DFT results

AMSET without the carriers' screening of phonons (r2SCAN's bands fitted to HSE06's, with spin-orbit coupling) gives Zn4Se3S in I-42m (temperature: 600, bands: hse06, carriers: holes, doping: 19) a Seebeck coefficient with 10¹⁹ holes per cm³ at 600 K by AMSET of 411 μV/K, a peak power factor with holes at 600 K by AMSET of 11.7 μW/(cm K²), a peak power factor with holes at 600 K by AMSET along the best axis of 11.9 μW/(cm K²), a ratio of the best axis's peak power factor with holes at 600 K by AMSET to the worst axis's at that doping of 1.1 and a peak figure of merit with holes at 600 K for an assumed lattice of 0.45.